DFT results

| compound | symmetry | case | functional | remark | electron affinity [eV] |
|---|---|---|---|---|---|
| Sb₄Se₃Te₃ | Pm, No. 6 | free-standing 2D crystal, 1-layer | PBE+D3(BJ) | doubtful | 4.63 |